{"compound": "Zn2WMoN4", "space_group": "P-6m2", "method": "GGA-PBEsol", "volume [Å³/atom]": 9.7}